{"compound": "Pd at the Cu/TaN coincidence phase boundary, (111) plane of Cu against the N-terminated (0001) plane of WC-type TaN", "system": "optimal segregation site, A = 0.66 nm² per solute, coincidence lattice of 4:3 surface meshes, azimuthal rotation 30°, TaN strained by -0.6% and -0.6%", "method": "r²SCAN", "remark": "an idealized interface, with no sites tried inside the TaN", "r_min(Pd–Cu) measured from the solute [Å]": 2.56, "Bader charge of the Pd solute [e]": -0.40, "atomic volume of the Pd solute (Voronoi) [Å³]": 12.1}